Simulation summary

At the HSE06-D3(BJ)//r²SCAN+rVV10 level, the reaction O-H* + Fe(iPr-amd)2 → O-Fe(iPr-amd)* + HiPr-amd (first ligand exchange; iPr-amd = N,N'-diisopropylacetamidinato) on OH-terminated α-cristobalite SiO2(101), 4.9 single SiOH/nm² (1.63 nm² slab cell) (remark: not checked against measurements) shows an adsorption energy before reaction (negative if bound) of -1.37 eV, a reaction energy (from the separated reactants to the separated products) of -0.66 eV, a reaction energy (from the separated reactants to the separated products, at the best site found) of -0.82 eV, a reaction energy (from the separated reactants to the adsorbed products, before desorption) of -2.13 eV and a desorption energy of the gaseous product of 1.47 eV.
At the rev-vdW-DF2//r²SCAN+rVV10 level, the etch step (*Ge)3GeF + MeOH(g) → (*Ge)3Ge(OCH3) + HF(g) (MeOH replacing F) on Ge(111) covered by 1 ML F (one per top Ge atom) (lateral cell area of 1.25 nm²) (remark: not checked against measurements) shows an adsorption energy before reaction (negative if bound) of -0.59 eV, a reaction energy (from the separated reactants to the separated products) of -0.07 eV, a reaction energy (from the separated reactants to the adsorbed products, before desorption) of -0.47 eV and a desorption energy of the gaseous product of 0.41 eV.